formula  symmetry  measured  method  calculated band gap [eV]
Ni2Si  Fm-3m  Ni2Si (Pnma): band gap = 0 eV (metallic, no gap)  HSE06  0.00